Q: What does r²SCAN give for the Pd-Ag compound PdAg (Fd-3m)?
A: The energy relative to the CuPt type structure is 1.86 meV/atom.